Computed values

* cubic ordered PbTe0.25Se0.75 in Pm-3m, no. 221: DFT-r2SCAN energy of mixing from PbTe and PbSe in the Fm-3m structure 28.08 meV/atom